Relaxed structures from a DFT study of Ca on Al's site next to Ge on Al's site in AlN (P63mc)

They can include metastable forms and reference structures, such as a clean host or a free molecule. Learned potentials proposed many of the starting structures, and made any amorphous part.

A periodic cell (Al148CaGeN150, charge +1, net moment 1 μB), relaxed in r2SCAN:
300
Lattice="15.5355 0 0 -7.7677 13.4541 0 0 0 14.9367" pbc="T T T"
Al 0.007 1.804 0.001
Al 3.105 1.805 0
Al 12.454 1.807 0.008
Al 6.207 1.86 0.001
Al 9.311 1.853 0.009
Al -1.547 4.485 0
Al 1.552 4.485 0.001
Al 4.65 4.502 0.006
Al 10.888 4.498 0.008
Al -3.116 7.144 0.007
Al 0.007 7.169 0
Al 3.117 7.154 0.006
Al 9.319 7.173 0
Al -1.597 9.748 0.03
Al 1.606 9.815 0.01
Al 4.67 9.838 0.004
Al -4.68 9.854 0
Al 7.768 9.863 0.002
Ge 3.151 12.541 0.002
Al -6.244 12.566 0.005
Al -3.235 12.582 0.027
Al 6.252 12.576 0.013
N 0.001 1.795 1.9
N 3.11 1.793 1.9
N 6.215 1.799 1.905
N 9.326 1.796 1.905
N 12.429 1.792 1.9
N -1.551 4.486 1.899
N 1.553 4.486 1.9
N 4.658 4.489 1.905
N 7.77 4.485 1.898
N 10.881 4.487 1.905
N -3.106 7.175 1.903
N 0.002 7.182 1.899
N 3.109 7.174 1.905
N 6.214 7.177 1.899
N 9.323 7.176 1.9
N -4.66 9.867 1.899
N -1.556 9.866 1.907
N 1.561 9.867 1.905
N 4.662 9.87 1.899
N 7.768 9.869 1.9
N -6.216 12.558 1.901
N -3.109 12.555 1.905
N 3.116 12.556 1.89
N 6.218 12.56 1.904
N -0.007 12.553 2.127
Al 1.556 0.901 2.494
Al 4.667 0.904 2.502
Al 7.766 0.905 2.536
Al 10.874 0.922 2.508
Al 13.988 0.902 2.499
Al 0.003 3.59 2.493
Al 3.108 3.59 2.493
Al 6.214 3.594 2.495
Al 9.323 3.595 2.496
Al 12.432 3.593 2.495
Al -1.551 6.279 2.493
Al 1.555 6.278 2.493
Al 4.663 6.279 2.496
Al 7.768 6.278 2.489
Al 10.874 6.279 2.497
Al -3.115 8.964 2.505
Al 0.005 8.97 2.504
Al 3.112 8.963 2.502
Al 6.219 8.965 2.493
Al 9.32 8.967 2.492
Al 1.536 11.647 2.545
Al 4.688 11.648 2.51
Al -4.668 11.657 2.505
Al 7.772 11.658 2.499
Al -1.564 11.656 2.56
N 1.553 0.898 4.39
N 4.662 0.895 4.4
N 7.769 0.924 4.432
N 10.876 0.891 4.396
N 13.983 0.898 4.393
N 0 3.588 4.39
N 3.106 3.588 4.39
N 6.213 3.593 4.394
N 9.325 3.591 4.394
N 12.43 3.586 4.391
N -1.552 6.279 4.39
N 1.554 6.279 4.39
N 4.662 6.28 4.393
N 7.768 6.28 4.388
N 10.875 6.279 4.392
N -3.109 8.966 4.398
N 0.001 8.974 4.401
N 3.111 8.967 4.397
N 6.214 8.971 4.39
N 9.32 8.97 4.389
N -1.579 11.645 4.444
N 1.583 11.649 4.431
N -4.665 11.661 4.398
N 4.662 11.663 4.394
N 7.766 11.66 4.393
Al 0.002 1.797 4.983
Al 3.106 1.797 4.981
Al 6.212 1.804 4.998
Al 9.323 1.803 5
Al 12.432 1.796 4.985
Al -1.551 4.485 4.982
Al 1.554 4.485 4.981
Al 4.659 4.487 4.981
Al 7.768 4.487 4.981
Al 10.877 4.486 4.982
Al -3.107 7.171 4.983
Al 0.001 7.173 4.983
Al 3.109 7.172 4.983
Al 6.215 7.175 4.981
Al 9.32 7.175 4.981
Al -4.664 9.864 4.985
Al -1.559 9.857 5.007
Al 1.561 9.859 5.003
Al 4.663 9.863 4.987
Al 7.768 9.865 4.983
Al -6.218 12.56 4.984
Al -3.118 12.559 5.006
Al 0 12.561 4.959
Al 3.116 12.557 5.012
Al 6.219 12.56 4.987
N 0 1.795 6.88
N 3.103 1.797 6.878
N 6.211 1.798 6.894
N 9.326 1.796 6.895
N 12.431 1.795 6.88
N -1.553 4.484 6.879
N 1.553 4.485 6.879
N 4.659 4.486 6.879
N 7.768 4.487 6.878
N 10.877 4.485 6.879
N -3.107 7.172 6.88
N 0 7.172 6.879
N 3.107 7.175 6.881
N 6.215 7.176 6.88
N 9.32 7.175 6.879
N -4.664 9.865 6.88
N -1.555 9.861 6.903
N 1.555 9.863 6.897
N 4.662 9.867 6.882
N 7.767 9.866 6.88
N -6.218 12.559 6.88
N -3.113 12.559 6.902
N 0 12.556 6.879
N 3.112 12.559 6.903
N 6.214 12.558 6.882
Al 1.552 0.899 7.469
Al 4.654 0.905 7.468
Al 7.767 0.894 7.47
Al 10.881 0.903 7.474
Al 13.984 0.899 7.47
Al 0.001 3.589 7.469
Al 3.106 3.59 7.468
Al 6.214 3.594 7.469
Al 9.321 3.594 7.469
Al 12.43 3.59 7.469
Al -1.553 6.276 7.469
Al 1.554 6.277 7.469
Al 4.661 6.278 7.468
Al 7.767 6.279 7.469
Al 10.873 6.277 7.467
Al -3.115 8.963 7.468
Al 0.002 8.96 7.47
Al 3.112 8.965 7.472
Al 6.215 8.967 7.471
Al 9.318 8.967 7.469
Al -4.67 11.657 7.468
Al -1.55 11.663 7.472
Al 1.548 11.662 7.475
Al 4.667 11.657 7.475
Al 7.767 11.659 7.469
N 1.552 0.898 9.368
N 4.652 0.905 9.361
N 7.767 0.892 9.382
N 10.882 0.902 9.368
N 13.984 0.898 9.37
N 0 3.589 9.369
N 3.106 3.59 9.367
N 6.214 3.595 9.365
N 9.32 3.594 9.365
N 12.43 3.589 9.369
N -1.553 6.277 9.368
N 1.554 6.277 9.369
N 4.661 6.28 9.366
N 7.767 6.279 9.369
N 10.872 6.277 9.366
N -3.119 8.961 9.363
N 0.003 8.959 9.364
N 3.112 8.967 9.369
N 6.214 8.968 9.371
N 9.317 8.967 9.368
N -4.673 11.655 9.363
N -1.553 11.661 9.391
N 1.548 11.662 9.388
N 4.667 11.656 9.372
N 7.765 11.658 9.367
Al 6.205 1.803 9.942
Al 9.327 1.803 9.941
Al -1.558 9.844 9.924
Al 1.555 9.854 9.944
Al -3.128 12.567 9.924
Al 3.116 12.562 9.935
Al 0.001 1.797 9.957
Al 3.102 1.799 9.957
Al 12.434 1.799 9.955
Al -1.552 4.485 9.957
Al 1.554 4.485 9.957
Al 4.659 4.487 9.955
Al 7.767 4.487 9.958
Al 10.875 4.486 9.954
Al -3.111 7.167 9.951
Al 0.001 7.168 9.957
Al 3.109 7.171 9.955
Al 6.214 7.173 9.957
Al 9.319 7.173 9.955
Al -4.668 9.862 9.951
Al 4.663 9.862 9.956
Al 7.766 9.865 9.955
Al -6.221 12.56 9.952
Al 0 12.561 9.98
Al 6.219 12.559 9.953
N 6.194 1.808 11.832
N 9.342 1.806 11.833
N -1.562 9.829 11.819
N 1.555 9.846 11.84
N -3.144 12.569 11.82
N 3.128 12.568 11.831
N 0 1.796 11.858
N 3.102 1.798 11.859
N 12.434 1.797 11.861
N -1.552 4.484 11.858
N 1.553 4.485 11.857
N 4.655 4.489 11.852
N 7.768 4.483 11.859
N 10.88 4.486 11.853
N -3.11 7.164 11.851
N 0 7.171 11.861
N 3.108 7.171 11.854
N 6.214 7.175 11.858
N 9.321 7.174 11.856
N -4.665 9.864 11.854
N 4.661 9.868 11.863
N 7.767 9.867 11.857
N -6.226 12.561 11.852
N -0.01 12.55 11.942
N 6.219 12.561 11.856
Al -1.62 11.623 12.314
Al 1.552 0.9 12.443
Al 4.657 0.903 12.432
Al 10.878 0.901 12.406
Al 13.988 0.901 12.443
Al 7.765 0.966 12.427
Al 0.002 3.59 12.444
Al 3.107 3.592 12.444
Al 6.207 3.598 12.446
Al 9.327 3.597 12.445
Al 12.43 3.593 12.443
Al -1.554 6.276 12.443
Al 1.556 6.276 12.444
Al 4.661 6.277 12.445
Al 7.767 6.278 12.446
Al 10.872 6.275 12.442
Al -3.121 8.95 12.427
Al 0 8.964 12.43
Al 3.112 8.956 12.444
Al 6.217 8.965 12.444
Al 9.316 8.964 12.444
Al 1.606 11.633 12.4
Al -4.683 11.658 12.427
Al 4.672 11.662 12.413
Al 7.767 11.658 12.44
N -1.93 11.441 14.204
N 1.554 0.899 14.348
N 4.668 0.893 14.345
N 10.881 0.875 14.346
N 13.988 0.9 14.348
N 7.769 1.16 14.266
N 0.001 3.59 14.346
N 3.105 3.592 14.347
N 6.191 3.637 14.344
N 9.352 3.627 14.345
N 12.431 3.586 14.347
N -1.551 6.28 14.348
N 1.555 6.279 14.347
N 4.663 6.282 14.345
N 7.769 6.285 14.345
N 10.873 6.279 14.344
N -3.144 8.927 14.334
N 3.137 8.928 14.346
N 0.005 8.989 14.345
N 6.219 8.972 14.345
N 9.312 8.964 14.345
N 1.792 11.541 14.267
N -4.718 11.648 14.333
N 4.702 11.671 14.348
N 7.762 11.656 14.343
Ca -0.114 12.52 14.831
Al 7.769 4.493 14.931
Al 6.216 7.173 14.935

A periodic cell (Al148CaGeN150), relaxed in r2SCAN:
300
Lattice="15.5355 0 0 -7.7677 13.4541 0 0 0 14.9367" pbc="T T T"
Al 0.006 1.803 0.002
Al 3.108 1.794 -0.001
Al 12.45 1.805 0.007
Al 9.302 1.86 0.001
Al -1.549 4.486 0.001
Al 1.55 4.484 0.001
Al 4.646 4.5 0.005
Al 10.888 4.502 0.008
Al -3.116 7.155 0.007
Al 3.113 7.151 0.006
Al 9.323 7.174 -0.001
Al 1.6 9.808 0.002
Al 4.67 9.836 0.002
Al 7.772 9.865 0.001
Al -6.235 12.562 0.005
Al 6.256 12.575 0.014
N -0.002 1.796 1.902
N 3.106 1.795 1.901
N 6.214 1.799 1.903
N 9.324 1.796 1.903
N 12.427 1.791 1.901
N -1.553 4.483 1.901
N 1.551 4.485 1.901
N 4.655 4.489 1.906
N 7.768 4.485 1.899
N 10.88 4.486 1.908
N -3.108 7.169 1.907
N 0 7.178 1.9
N 3.107 7.172 1.906
N 6.213 7.176 1.9
N 9.322 7.174 1.901
N -4.663 9.866 1.9
N -1.559 9.864 1.904
N 1.561 9.867 1.903
N 4.661 9.869 1.899
N 7.766 9.868 1.902
N -6.223 12.561 1.906
N -3.114 12.555 1.903
N 3.116 12.554 1.888
N 6.217 12.561 1.907
N 0 12.557 2.185
Al 1.555 0.899 2.492
Al 4.664 0.894 2.488
Al 7.762 0.91 2.546
Al 10.869 0.92 2.504
Al 13.986 0.901 2.499
Al 0.001 3.59 2.493
Al 3.106 3.587 2.491
Al 6.211 3.59 2.491
Al 9.321 3.594 2.494
Al 12.43 3.593 2.495
Al -1.553 6.279 2.491
Al 1.551 6.278 2.492
Al 4.661 6.278 2.496
Al 7.768 6.278 2.488
Al 10.874 6.28 2.496
Al -3.11 8.967 2.492
Al -0.006 8.974 2.491
Al 3.108 8.963 2.499
Al 6.219 8.965 2.492
Al 9.323 8.968 2.489
Al 4.687 11.647 2.509
Al -4.664 11.66 2.491
Al -1.571 11.653 2.544
Al 7.773 11.658 2.499
Al 1.54 11.641 2.558
N 1.551 0.898 4.391
N 4.661 0.897 4.395
N 7.768 0.935 4.44
N 10.875 0.89 4.395
N 13.982 0.898 4.394
N -0.001 3.588 4.391
N 3.105 3.589 4.39
N 6.211 3.595 4.392
N 9.325 3.592 4.394
N 12.429 3.586 4.392
N -1.553 6.277 4.39
N 1.553 6.278 4.391
N 4.661 6.28 4.393
N 7.767 6.28 4.388
N 10.873 6.278 4.393
N -3.111 8.963 4.393
N 0.002 8.973 4.395
N 3.111 8.965 4.396
N 6.213 8.97 4.39
N 9.318 8.969 4.389
N -1.586 11.642 4.44
N 1.592 11.644 4.44
N -4.67 11.66 4.392
N 4.663 11.663 4.395
N 7.765 11.659 4.394
Al -0.003 12.559 4.936
Al 0.002 1.796 4.983
Al 3.106 1.795 4.977
Al 6.207 1.805 4.997
Al 9.323 1.804 5.001
Al 12.431 1.795 4.984
Al -1.552 4.485 4.982
Al 1.553 4.485 4.981
Al 4.658 4.487 4.98
Al 7.766 4.486 4.979
Al 10.876 4.487 4.982
Al -3.108 7.173 4.98
Al 0 7.175 4.979
Al 3.108 7.171 4.982
Al 6.215 7.175 4.981
Al 9.32 7.176 4.98
Al -4.663 9.866 4.978
Al -1.561 9.857 4.997
Al 1.559 9.855 5.003
Al 4.662 9.862 4.986
Al 7.768 9.865 4.982
Al -6.216 12.559 4.981
Al -3.12 12.557 4.996
Al 3.117 12.556 5.015
Al 6.219 12.56 4.987
N -0.001 1.795 6.881
N 3.102 1.797 6.875
N 6.209 1.799 6.893
N 9.328 1.798 6.895
N 12.431 1.796 6.88
N -1.553 4.484 6.88
N 1.552 4.485 6.879
N 4.658 4.487 6.878
N 7.768 4.487 6.877
N 10.877 4.486 6.879
N -3.108 7.173 6.878
N 0 7.171 6.877
N 3.107 7.174 6.88
N 6.214 7.176 6.88
N 9.32 7.176 6.879
N -4.664 9.865 6.876
N -1.555 9.859 6.893
N 1.555 9.861 6.897
N 4.663 9.866 6.882
N 7.767 9.866 6.88
N -6.218 12.559 6.878
N -3.115 12.56 6.892
N 0.001 12.557 6.864
N 3.114 12.559 6.904
N 6.215 12.558 6.883
Al 1.553 0.898 7.469
Al 4.653 0.901 7.468
Al 7.765 0.89 7.464
Al 10.88 0.903 7.475
Al 13.984 0.899 7.471
Al 0 3.589 7.47
Al 3.106 3.588 7.468
Al 6.213 3.593 7.469
Al 9.321 3.594 7.47
Al 12.429 3.59 7.47
Al -1.554 6.279 7.469
Al 1.552 6.278 7.469
Al 4.661 6.278 7.469
Al 7.768 6.279 7.47
Al 10.874 6.279 7.468
Al -3.113 8.966 7.468
Al -0.002 8.962 7.47
Al 3.11 8.965 7.473
Al 6.216 8.968 7.472
Al 9.321 8.968 7.47
Al -4.666 11.658 7.468
Al -1.55 11.664 7.462
Al 1.544 11.663 7.469
Al 4.667 11.657 7.476
Al 7.77 11.659 7.469
N 1.552 0.898 9.367
N 4.652 0.902 9.357
N 7.767 0.893 9.374
N 10.883 0.903 9.366
N 13.984 0.898 9.37
N 0 3.589 9.37
N 3.105 3.589 9.367
N 6.214 3.596 9.363
N 9.321 3.596 9.364
N 12.43 3.589 9.369
N -1.554 6.278 9.367
N 1.553 6.278 9.368
N 4.661 6.279 9.367
N 7.768 6.28 9.37
N 10.873 6.279 9.366
N -3.115 8.965 9.362
N 0 8.96 9.361
N 3.114 8.966 9.368
N 6.216 8.968 9.371
N 9.32 8.968 9.369
N -4.669 11.656 9.362
N -1.552 11.662 9.372
N 1.548 11.662 9.38
N 4.669 11.656 9.371
N 7.768 11.659 9.367
Al 6.204 1.799 9.941
Al 9.324 1.801 9.94
Al -1.557 9.857 9.94
Al 1.552 9.855 9.943
Al -3.117 12.562 9.939
Al 3.114 12.561 9.933
Al 0.003 1.796 9.958
Al 3.105 1.796 9.959
Al 12.433 1.799 9.957
Al -1.553 4.487 9.958
Al 1.554 4.485 9.958
Al 4.659 4.486 9.957
Al 7.766 4.486 9.96
Al 10.875 4.488 9.956
Al -3.109 7.175 9.956
Al -0.001 7.173 9.96
Al 3.107 7.172 9.957
Al 6.214 7.173 9.959
Al 9.322 7.175 9.958
Al -4.662 9.866 9.959
Al 4.663 9.862 9.958
Al 7.77 9.866 9.958
Al -6.214 12.558 9.956
Al -0.007 12.558 9.988
Al 6.221 12.559 9.954
N 6.191 1.81 11.825
N 9.343 1.809 11.829
N -1.558 9.837 11.823
N 1.557 9.843 11.834
N -3.136 12.57 11.822
N 3.133 12.568 11.826
N 0 1.796 11.858
N 3.101 1.798 11.858
N 12.434 1.797 11.862
N -1.553 4.485 11.859
N 1.552 4.485 11.858
N 4.655 4.489 11.853
N 7.768 4.484 11.86
N 10.88 4.488 11.853
N -3.109 7.168 11.852
N 0 7.171 11.86
N 3.108 7.17 11.854
N 6.214 7.175 11.859
N 9.321 7.175 11.858
N -4.662 9.866 11.859
N 4.662 9.867 11.864
N 7.768 9.867 11.858
N -6.222 12.561 11.853
N -0.001 12.555 11.922
N 6.221 12.561 11.856
Al 1.554 0.898 12.447
Al 4.659 0.896 12.439
Al 10.874 0.899 12.403
Al 13.988 0.9 12.444
Al 7.762 0.958 12.427
Al 0.001 3.59 12.446
Al 3.106 3.589 12.447
Al 6.206 3.592 12.449
Al 9.326 3.595 12.447
Al 12.429 3.594 12.444
Al -1.556 6.279 12.446
Al 1.553 6.278 12.447
Al 4.66 6.276 12.447
Al 7.769 6.278 12.448
Al 10.875 6.279 12.447
Al -3.111 8.961 12.448
Al -0.005 8.971 12.437
Al 3.109 8.958 12.446
Al 6.219 8.966 12.446
Al 9.323 8.968 12.449
Al -1.617 11.627 12.424
Al 1.6 11.636 12.393
Al -4.669 11.662 12.448
Al 4.673 11.662 12.413
Al 7.773 11.66 12.444
N -1.827 11.505 14.244
N 1.83 11.517 14.247
N 1.547 0.9 14.349
N 4.66 0.895 14.346
N 10.878 0.873 14.345
N 13.986 0.901 14.35
N 7.765 1.188 14.251
N -0.002 3.589 14.347
N 3.1 3.591 14.349
N 6.185 3.642 14.346
N 9.355 3.635 14.346
N 12.43 3.584 14.349
N -1.553 6.275 14.349
N 1.551 6.277 14.35
N 4.661 6.281 14.347
N 7.769 6.285 14.347
N 10.873 6.276 14.347
N -3.144 8.912 14.346
N 3.14 8.921 14.347
N 0.003 8.984 14.346
N 6.22 8.971 14.347
N 9.313 8.964 14.347
N -4.731 11.656 14.345
N 4.713 11.669 14.348
N 7.759 11.658 14.346
Al 6.202 1.852 14.927
Al 7.766 4.491 14.929
Al -0.002 7.179 14.935
Al 6.215 7.172 14.935
Al -1.611 9.831 14.928
Al -4.667 9.862 14.93
Al -3.17 12.533 14.926
Ge 3.16 12.533 14.932
Ca -0.028 12.551 14.884

A periodic cell (Al148CaGeN150, charge -2), relaxed in r2SCAN:
300
Lattice="15.5355 0 0 -7.7677 13.4541 0 0 0 14.9367" pbc="T T T"
Al 6.216 1.792 0.001
Al -1.539 4.497 0.001
Al 1.557 4.484 -0.001
Al 4.656 4.481 0.002
Al 7.757 4.495 0.007
Al -3.105 7.176 0
Al -0.003 7.161 0.006
Al 6.225 7.157 0.006
Ge 6.284 12.546 0.04
Al -6.213 12.554 -0.001
Al -3.124 12.561 0.004
N -0.021 1.781 1.898
N 3.095 1.79 1.901
N 6.212 1.794 1.903
N 9.327 1.795 1.906
N 12.44 1.786 1.897
N -1.55 4.486 1.904
N 1.554 4.482 1.899
N 4.658 4.483 1.902
N 7.761 4.488 1.907
N 10.874 4.485 1.897
N -3.107 7.175 1.901
N -0.001 7.17 1.906
N 3.108 7.178 1.898
N 6.214 7.179 1.909
N 9.319 7.176 1.898
N -4.662 9.867 1.901
N -1.555 9.866 1.901
N 1.548 9.863 1.906
N 4.663 9.887 1.901
N 7.767 9.883 1.895
N -6.229 12.549 1.906
N -3.116 12.56 1.904
N -0.009 12.556 1.905
N 3.106 12.549 2.213
Al 1.531 0.887 2.494
Al 4.655 0.897 2.488
Al 7.776 0.893 2.487
Al -0.002 3.577 2.488
Al 3.103 3.584 2.488
Al 6.212 3.586 2.49
Al 9.321 3.586 2.488
Al 12.43 3.58 2.488
Al -1.554 6.276 2.493
Al 1.555 6.278 2.487
Al 4.66 6.281 2.489
Al 7.767 6.282 2.492
Al 10.874 6.277 2.485
Al -3.109 8.97 2.488
Al 0 8.968 2.492
Al 3.11 8.98 2.488
Al 6.214 8.988 2.496
Al 9.315 8.973 2.487
Al -4.669 11.663 2.494
Al -1.559 11.662 2.489
Al 1.538 11.657 2.548
Al 10.887 0.901 2.555
Al 13.97 0.896 2.602
Al 7.773 11.655 2.608
Al 4.635 11.637 2.7
N 6.203 12.542 2.802
N 1.555 0.898 4.398
N 4.661 0.9 4.389
N 7.764 0.898 4.395
N 0.015 3.611 4.388
N 3.109 3.589 4.388
N 6.211 3.589 4.39
N 9.313 3.598 4.391
N 12.417 3.617 4.39
N -1.555 6.282 4.391
N 1.552 6.277 4.386
N 4.659 6.273 4.389
N 7.769 6.276 4.391
N 10.875 6.281 4.385
N 3.094 8.946 4.395
N 9.334 8.945 4.388
N -3.107 8.967 4.388
N -0.008 8.961 4.393
N 6.216 8.962 4.402
N 1.49 11.639 4.446
N -4.635 11.66 4.392
N -1.563 11.659 4.391
N 10.871 0.94 4.455
N 13.979 1.036 4.517
N 7.895 11.588 4.517
N 4.566 11.573 4.595
Al 6.222 12.555 4.778
Al 0.016 1.827 5.014
Al 3.108 1.795 4.976
Al 6.212 1.795 4.977
Al 9.311 1.807 4.996
Al 12.415 1.838 5.035
Al -1.553 4.485 4.973
Al 1.559 4.491 4.978
Al 4.66 4.483 4.979
Al 7.764 4.486 4.979
Al 10.868 4.494 4.976
Al -3.109 7.176 4.976
Al -0.001 7.172 4.977
Al 3.102 7.165 4.977
Al 6.214 7.169 4.976
Al 9.326 7.167 4.978
Al 4.644 9.817 5.044
Al 7.789 9.833 5.018
Al -4.663 9.866 4.975
Al -1.556 9.866 4.977
Al 1.547 9.856 4.995
Al -6.175 12.556 5.017
Al -3.102 12.559 4.979
Al -0.024 12.558 4.998
Al 3.062 12.559 4.98
N 6.224 12.561 6.826
N 0.031 1.816 6.901
N 3.119 1.802 6.875
N 6.209 1.798 6.876
N 9.301 1.808 6.891
N 12.408 1.819 6.921
N -1.551 4.491 6.874
N 1.56 4.49 6.878
N 4.661 4.483 6.879
N 7.763 4.485 6.878
N 10.869 4.494 6.876
N -3.108 7.176 6.878
N 0 7.173 6.878
N 3.104 7.162 6.876
N 6.214 7.157 6.875
N 9.324 7.168 6.879
N 4.659 9.82 6.928
N 7.774 9.832 6.905
N -4.658 9.864 6.877
N -1.556 9.866 6.878
N 1.549 9.856 6.893
N -6.182 12.571 6.905
N -3.102 12.56 6.879
N -0.017 12.562 6.895
N 3.073 12.573 6.894
Al 13.988 0.89 7.403
Al 4.664 11.669 7.387
Al 7.763 11.664 7.404
Al 1.568 0.906 7.472
Al 4.662 0.898 7.469
Al 7.758 0.901 7.471
Al 10.859 0.899 7.469
Al 0.004 3.599 7.471
Al 3.108 3.589 7.469
Al 6.213 3.588 7.469
Al 9.319 3.595 7.47
Al 12.426 3.605 7.472
Al -1.554 6.28 7.467
Al 1.553 6.277 7.471
Al 4.659 6.275 7.469
Al 7.769 6.275 7.469
Al 10.875 6.279 7.472
Al 6.22 8.947 7.477
Al -3.107 8.969 7.469
Al -0.005 8.966 7.47
Al 3.097 8.952 7.477
Al 9.33 8.961 7.475
Al -4.65 11.658 7.474
Al -1.559 11.658 7.474
Al 1.548 11.662 7.471
N 13.991 0.912 9.313
N 4.654 11.659 9.326
N 7.784 11.652 9.319
N 1.569 0.904 9.358
N 4.662 0.898 9.369
N 7.757 0.901 9.361
N 10.862 0.9 9.364
N 0.002 3.606 9.362
N 3.108 3.59 9.369
N 6.213 3.588 9.369
N 9.321 3.598 9.364
N 12.428 3.614 9.359
N -1.554 6.284 9.366
N 1.553 6.278 9.37
N 4.66 6.275 9.368
N 7.77 6.276 9.367
N 10.876 6.281 9.371
N 6.224 8.949 9.358
N -3.105 8.968 9.369
N -0.009 8.965 9.365
N 3.093 8.952 9.359
N 9.336 8.961 9.368
N -4.647 11.653 9.365
N -1.559 11.656 9.368
N 1.546 11.656 9.372
Al 0.006 1.799 9.918
Al 9.312 1.799 9.945
Al 12.432 1.803 9.899
Al 1.55 9.859 9.948
Al 4.66 9.855 9.899
Al 7.77 9.864 9.923
Al -6.21 12.558 9.921
Al -0.006 12.561 9.949
Al 6.225 12.564 9.867
Al 3.11 1.795 9.961
Al 6.213 1.794 9.963
Al -1.552 4.49 9.958
Al 1.554 4.487 9.962
Al 4.661 4.485 9.961
Al 7.768 4.485 9.961
Al 10.875 4.487 9.963
Al -3.106 7.176 9.961
Al 0 7.176 9.96
Al 3.107 7.173 9.965
Al 6.216 7.171 9.961
Al 9.322 7.174 9.962
Al -4.657 9.866 9.961
Al -1.553 9.866 9.963
Al -3.106 12.557 9.963
Al 3.109 12.557 9.952
N 6.249 12.578 11.743
N 0.023 1.809 11.807
N 9.296 1.811 11.826
N 12.434 1.821 11.774
N 1.552 9.844 11.831
N 4.664 9.825 11.777
N 7.768 9.853 11.815
N -6.196 12.567 11.811
N -0.02 12.569 11.832
N 3.112 1.797 11.858
N 6.209 1.797 11.861
N -1.547 4.491 11.852
N 1.557 4.488 11.859
N 4.66 4.484 11.86
N 7.763 4.487 11.856
N 10.873 4.488 11.86
N -3.106 7.177 11.86
N 0 7.172 11.856
N 3.108 7.169 11.862
N 6.216 7.164 11.855
N 9.322 7.174 11.86
N -4.659 9.867 11.859
N -1.552 9.867 11.862
N -3.109 12.56 11.857
N 3.111 12.56 11.875
Al 13.982 0.914 12.344
Al 4.726 11.633 12.326
Al 1.548 0.894 12.426
Al 7.772 0.897 12.445
Al 10.882 0.951 12.41
Al 0.001 3.582 12.442
Al 3.107 3.587 12.449
Al 12.435 3.584 12.442
Al 3.117 8.979 12.431
Al 6.215 8.969 12.431
Al 9.316 8.975 12.443
Al 1.522 11.641 12.432
Al -4.668 11.666 12.445
Al 7.777 11.661 12.366
Al 4.66 0.897 12.451
Al 6.215 3.588 12.451
Al 9.318 3.589 12.453
Al -1.551 6.278 12.451
Al 1.554 6.28 12.451
Al 4.663 6.278 12.451
Al 7.768 6.277 12.451
Al 10.875 6.279 12.452
Al -3.107 8.972 12.453
Al 0.004 8.967 12.453
Al -1.555 11.665 12.454
N 4.965 11.47 14.119
N 13.978 0.994 14.196
N 10.882 1.18 14.237
N 7.884 11.615 14.223
N 1.548 0.896 14.335
N 7.768 0.9 14.349
N 0.011 3.594 14.346
N 3.107 3.586 14.348
N 9.294 3.637 14.349
N 12.452 3.65 14.341
N -1.551 6.283 14.349
N 7.771 6.274 14.349
N 10.876 6.288 14.349
N -0.024 8.926 14.35
N 6.258 8.91 14.336
N 3.12 8.979 14.342
N 9.332 8.961 14.343
N 1.336 11.534 14.261
N -4.658 11.664 14.346
N 4.655 0.902 14.352
N 6.208 3.589 14.351
N 1.559 6.278 14.351
N 4.662 6.272 14.351
N -3.11 8.968 14.35
N -1.604 11.661 14.35
Al -0.02 1.785 14.922
Al 3.095 1.791 14.935
Al 9.328 1.838 14.926
Al 12.445 1.849 14.908
Al 10.875 4.49 14.929
Al 3.112 7.185 14.933
Al 9.321 7.176 14.934
Al 1.52 9.846 14.928
Al 4.729 9.838 14.917
Al -4.662 9.871 14.933
Al -1.555 9.867 14.933
Al 7.778 9.869 14.919
Al -0.032 12.537 14.929
Ca 3.201 12.538 14.908
